crystal  functional  remark  0 K thermochemical limit for the reaction [eV]
electron-induced dipolar dissociation of gaseous Y(OH)<sub>3</sub> into Y(OH)<sub>2</sub>⁺ and OH⁻  ωB97M-V//ωB97X-D3(BJ)  not checked against measurements  9.23